First-principles data

Q: What does r²SCAN+rVV10 give for Tl3CmCl6 (P21/c)?
A: The local magnetic moment on Cm is 6.67 μ_B.

Task: estimate the r²SCAN result for MnNi15Zn4 (P4/mmm, #123).
Answer: on-site magnetic moment m_Mn 3.46 μ_B

Q: What does r²SCAN give for EuYGe2O7 (C2)?
A: The on-site magnetic moment m_Eu is 5.94 μ_B.

Q: What does r²SCAN give for Y2Mn3FeSi4 (P-4m2)?
A: The on-site magnetic moment m_Fe is 2.38 μ_B.

Task: estimate the r²SCAN result for Mo5CrGa2 (P-4m2, #115).
Answer: on-site magnetic moment m_Cr 1.63 μ_B

Task: estimate the r²SCAN+U result for Rb2U3NpO12 (C2/m, #12).
Answer: on-site magnetic moment m_Np 1.69 μ_B

Q: What does r²SCAN give for TaMn2Al5 (I4/mmm)?
A: The on-site magnetic moment m_Ta is -0.09 μ_B and the on-site magnetic moment m_Mn is 2.76 μ_B.

Q: What does r²SCAN+U give for Cs4Ag3NpBr12 (Im-3m, #229)?
A: The on-site magnetic moment m_Np is 3.01 μ_B.

Task: estimate the r²SCAN result for Ca2ZnOsO6 (P21/c).
Answer: on-site magnetic moment m_Os 0.90 μ_B

Task: estimate the r²SCAN+rVV10 result for KTl2NpBr6 (P2_1/c, #14).
Answer: on-site magnetic moment m_Np 3.76 μ_B

Task: estimate the r²SCAN result for La2NiSi (R3m, #160).
Answer: on-site magnetic moment m_Ni -0.04 μ_B

Q: What does r²SCAN+U+rVV10 give for Na3MoBr8 (C222, #21)?
A: The on-site magnetic moment m_Mo is 1.57 μ_B.